## monoclinic (P21/c) HfO2 with Nb on 6.25% of the cation sites and N on 3.12% of the anion sites, stress-free, one quasi-random Hf30Nb2O62N2 cell
r2SCAN+rVV10 results
monoclinic angle: 99.4 degrees
volume per cation site: 34.17 Å³